| Formula | Symmetry | System | Theory | Result | experiment |
|---|---|---|---|---|---|
| ThOs2SiC | Cmcm | - | r2SCAN+rVV10 | V/N 15.8 Å3/atom | - |
| LiNbO3-type TiZnO3 | - | - | DD-RSH-CAM with spin-orbit coupling | calculated energy gap 5.67 eV | TiZnO3 (R-3): band gap = 3.1 eV |
| CoW2B2(011) surface | Immm, #71 | without spin polarization | r2SCAN | surface energy σ 3.98 J/m2 | - |
| SnZn2GeN4 | Pc, #7 | - | r2SCAN | bulk modulus B0 167 GPa | - |
| Au2HfAl | Fm-3m | (110) surface | the study of adsorption in BEEF-vdW (on RPBE's structures) | Bayesian error estimate σ for the adsorption energy of hydrogen (BEEF-vdW) 0.11 eV; Bayesian error estimate for the CO adsorption energy (BEEF-vdW) 0.29 eV; standard deviation of E_ads(H) − E_ads(CO) over the BEEF-vdW ensemble 0.20 eV | - |
| VCu3O6 | Cmc21, #36 | - | r2SCAN | G-modulus 33 GPa; Young's modulus E 83 GPa | - |
| AlFe3Mn4 | P4mm, #99 | - | r2SCAN | site magnetic moment (max.) 3.63 μ_B; spontaneous magnetization 0.00 T; modulus of the electron spin polarization P(EF) 0.00 % | - |
| GaFe3Ta2(0001) surface | P63/mmc, #194 | slab: large | learned potential, on a structure that it relaxed and DFT didn't | ΔE_H* (MLFF energy and relaxation, not DFT-relaxed) -0.76 eV; CH3 adsorption energy E_ads by machine-learned force field (MLFF-optimised geometry, not re-optimised with DFT) -0.08 eV; machine-learning force field (MLFF) ΔE_ads(H) − ΔE_ads(CH3) after MLFF relaxation with no DFT refinement -0.68 eV | - |
| YAsO3 | P21/m, #11 | - | G0W0@r2SCAN | calculated minimum direct gap minus fundamental gap from G0W0, excluding exciton binding 0.09 eV | - |
| Zn2Au2K | I4/mmm, #139 | - | r2SCAN+rVV10 | heat of formation -0.21 eV/atom | - |
| Cu16Al16TeSe16S15 | C2 | - | r2SCANh | calculated fundamental gap including spin–orbit effects 2.51 eV; density ρ 4.27 g cm⁻³; ΔE vs. competing phases 13 meV per atom | - |
| Ba3V4O13 | C2/c | W on V's site | the study of a defect in HSE06 (with r2SCAN's lattice and size correction) | depth of the defect donor level from the conduction band edge (HSE06 hybrid functional) 1.42 eV; depth of the deepest CTL from the closest band edge (HSE06 hybrid functional) 1.42 eV | - |
| β-Al3Y(10-11) surface | - | - | PBEsol | work function Φ 3.47 eV | - |
| Ni4Hf3As4 | Pm, #6 | - | r2SCAN | bulk modulus B0 150 GPa | - |
| CdBaGeTe4 | Ama2, #40 | - | the study of doping limits (r2SCAN+rVV10, against HSE06's band edges) | n-type doping limit below the conduction band minimum -0.24 eV | - |
| Rh3Mg2Si(010) surface | Cmmm, #65 | - | r2SCAN | surface energy σ 1.62 J/m2 | - |